Simulation summary

La₂ZnPdO₆ (space group R3̄) | r2SCAN | E_f -2.42 eV atom⁻¹
SrIrRhSe₆ (space group P312) | HSE06 | E_f -0.58 eV atom⁻¹
HgZn2SeTe2 (space group Imm2) | LDA (remark: doubtful: it includes the strain energy of another functional's geometry) | E_f -0.33 eV atom⁻¹
In₆N₂P₃As (space group P3m1) | BEEF-vdW | E_f 0.06 eV atom⁻¹